Calculated properties

Calculations on a Pb dopant on a Bi site (Pb$_{\mathrm{Bi}}$) in monoclinic BiTl$_2$YS$_4$ [P2/m] (1/4 substitution) with WC (remark: doubtful: it includes the strain energy of another functional's geometry) yield a ΔE$_{sub}$ of 0.4 eV.

Calculations on a Cs dopant on a Ba site (Cs$_{\mathrm{Ba}}$) (8-fold site) in tetragonal tribarium silicate [I4/mcm] (1/12 substitution) with PBEsol+D3(BJ) (remark: doubtful: it includes the strain energy of another functional's geometry) yield a ΔE$_{sub}$ of 4.0 eV.

With r²SCAN, we obtain for a Sb dopant on a Zn site (Sb$_{\mathrm{Zn}}$) in monoclinic WZnCd$_2$O$_6$ [P2$_1$/c] (1/4 substitution) a ΔE$_{sub}$ of 3.1 eV.

Calculations on a Sn dopant on a Ti site (Sn$_{\mathrm{Ti}}$) in orthorhombic Ti$_2$ZrN [Cmmm] (1/18 substitution) with GAM (remark: doubtful: it includes the strain energy of another functional's geometry) yield a ΔE$_{sub}$ of 1.6 eV.

Calculations on Sc substituting for Sr (13-fold site) in Ba5Sr5Mg2 [C2/m] (1 in 15) with HSE yield a ΔE$_{sub}$ of 1.3 eV.

With N12, we obtain for a Bi dopant on a Si site (Bi$_{\mathrm{Si}}$) in tetragonal InLa$_2$Si$_2$ [P4/mbm] (1/12 substitution) (remark: doubtful: it includes the strain energy of another functional's geometry) a ΔE$_{sub}$ of 0.8 eV.

With MS1, we obtain for a W dopant on a Nb site (W$_{\mathrm{Nb}}$) (site 2 of 2) in trigonal Mo$_3$Nb$_2$HfN$_6$ [P312] (1/6 substitution) (remark: doubtful: it includes the strain energy of another functional's geometry) a ΔE$_{sub}$ of 1.9 eV.

Calculations on a Hg dopant on an Al site (Hg$_{\mathrm{Al}}$) in trigonal Al$_2$LaBaGe$_2$ [P-3m1] (1/8 substitution) with r²SCAN (remark: doubtful) yield a ΔE$_{sub}$ of 0.1 eV.

Calculations on a Se dopant on a Te site (Se$_{\mathrm{Te}}$) (next to 3 Ca and 3 Sr) in trigonal Ca$_2$SrTe$_3$ [P-3m1] (1/12 substitution) with SevenNet-0 (machine-learned potential) yield a ΔE$_{sub}$ of -0.6 eV.

Calculations on an Y dopant on a Hf site (Y$_{\mathrm{Hf}}$) (site 2 of 2) in hexagonal Ni$_3$Pt$_3$Hf$_2$ [P6$_3$/mmc] (1/12 substitution) with r²SCAN yield a ΔE$_{sub}$ of 0.5 eV.

With GGA-PBEsol, we obtain for a vanadium dopant on a Mo site (next to 12 Fe and 4 Mo) in trigonal Fe$_8$Mo$_3$Sc [P3m1] (1/9 substitution) (remark: doubtful) a ΔE$_{sub}$ of -0.2 eV.

Calculations on a Zn dopant on a Ga site (Zn$_{\mathrm{Ga}}$) in rhombohedral ordered In$_{0.5}$Ga$_{0.5}$AlO$_3$ [R3m] (1/4 substitution) with r²SCAN yield a ΔE$_{sub}$ of 3.0 eV.

With HSE, we obtain for a Zr dopant on a Sc site (Zr$_{\mathrm{Sc}}$) (next to 2 Cu and 10 Ga) in monoclinic Ga$_9$Cu$_2$Sc$_3$ [C2/m] (1/6 substitution) (remark: doubtful: it includes the strain energy of another functional's geometry) a ΔE$_{sub}$ of 0.3 eV.

With r²SCAN, we obtain for Bi substituting for Te in Ga2Se2Te [I41md] (1 in 6) a ΔE$_{sub}$ of 1.2 eV.

With MACE-MPA-0 (machine-learned potential), we obtain for a Cr dopant on a Mn site (Cr$_{\mathrm{Mn}}$) (site 1 of 5) in tetragonal CoFeMn$_{14}$ [P4/mmm] (1/28 substitution) a ΔE$_{sub}$ of 0.4 eV.

Calculations on Si substituting for C (site 2 of 3) in Ti4VAl2C3 [R3m] (1 in 12) with r²SCAN+D3(BJ) (remark: doubtful: it includes the strain energy of another functional's geometry) yield a ΔE$_{sub}$ of 4.2 eV.

With vdW-DF2, we obtain for a Mg dopant on a Nb site (Mg$_{\mathrm{Nb}}$) (7-fold site) in tetragonal Nb$_5$Te$_4$ [I4/m] (1/15 substitution) (remark: doubtful: it includes the strain energy of another functional's geometry) a ΔE$_{sub}$ of -3.9 eV.

With GGA-PBEsol, we obtain for a Ga dopant on an In site (Ga$_{\mathrm{In}}$) in tetragonal InAgZr$_2$ [I4/mmm] (1/8 substitution) a ΔE$_{sub}$ of -0.3 eV.

Calculations on a Sb dopant on a Pb site (Sb$_{\mathrm{Pb}}$) (next to 1 S and 5 Te) in triclinic Pb$_6$STe$_5$ [P-1] (1/12 substitution) with r²SCAN+SOC (remark: doubtful: it includes the strain energy of another functional's geometry) yield a ΔE$_{sub}$ of 0.9 eV.

Calculations on a Sb dopant on a Si site (Sb$_{\mathrm{Si}}$) in cubic KCsSiH$_6$ [F-43m] (1/8 substitution) with DFT-LDA (remark: doubtful: it includes the strain energy of another functional's geometry) yield a ΔE$_{sub}$ of 3.6 eV.

Calculations on a Be dopant on a Si site (Be$_{\mathrm{Si}}$) in ringwoodite (dimagnesium silicate) (1/4 substitution) with r²SCAN+rVV10 yield a ΔE$_{sub}$ of 7.2 eV.

Calculations on a C dopant on an O site (C$_{\mathrm{O}}$) in cubic Al$_2$Sc$_6$O [Fm-3m] (1/4 substitution) with HSE (remark: doubtful: it includes the strain energy of another functional's geometry) yield a ΔE$_{sub}$ of 3.8 eV.

Calculations on Cs substituting for K in Fr2KAlCl6 [Fm-3m] (1 in 4) with r²SCAN yield a ΔE$_{sub}$ of 0.5 eV.

Calculations on a Se dopant on a S site (Se$_{\mathrm{S}}$) (site 2 of 10) in triclinic InZn$_3$AgS$_5$ [P1] (1/20 substitution) with DFT-LDA (remark: doubtful: it includes the strain energy of another functional's geometry) yield a ΔE$_{sub}$ of 0.8 eV.

Calculations on an Al dopant on a Mn site (Al$_{\mathrm{Mn}}$) in L21 Co$_2$MnGe (1/8 substitution) with GGA-PBEsol yield a ΔE$_{sub}$ of -0.5 eV.

With MACE-MPA-0 (machine-learned potential), we obtain for a Pd dopant on a Sn site (Pd$_{\mathrm{Sn}}$) in tetragonal distrontium stannate [P4$_2$/ncm] (1/4 substitution) a ΔE$_{sub}$ of 4.4 eV.

With GGA-PBEsol, we obtain for N substituting for O (site 4 of 8) in Mg3Cd2Zn3O8 [Cm] (1 in 16) a ΔE$_{sub}$ of 5.6 eV.

Calculations on F substituting for O (2-fold site) in GdSeO3Cl [Pnma] (1 in 12) with rMS-RPBEl (remark: doubtful: it includes the strain energy of another functional's geometry) yield a ΔE$_{sub}$ of -0.2 eV.

Calculations on Cl substituting for S in TiSn3S4Te4 [C2/m] (1 in 12) with HSE yield a ΔE$_{sub}$ of -0.9 eV.

Calculations on a Cd dopant on an In site (Cd$_{\mathrm{In}}$) in cubic InRh$_7$ [Fm-3m] (1/4 substitution) with r²SCAN yield a ΔE$_{sub}$ of 0.9 eV.

Calculations on a Pb dopant on a Pd site (Pb$_{\mathrm{Pd}}$) in cubic palladium diselenide [Pa-3] (1/8 substitution) with HSE (remark: doubtful: it includes the strain energy of another functional's geometry) yield a ΔE$_{sub}$ of 0.6 eV.

With r²SCAN+D3(BJ)-ATM, we obtain for a Se dopant on a Cl site (Se$_{\mathrm{Cl}}$) in trigonal Y$_2$H$_2$ClI$_3$ [P3m1] (1/4 substitution) a ΔE$_{sub}$ of 3.0 eV.